[r2SCAN meta-GGA] Y2(CN2)3 [R-3c], (11-20) surface, ending in CN2 (out of CN4) over 2 N (out of CN4) and 2 C: computed gap at face = 3.10 eV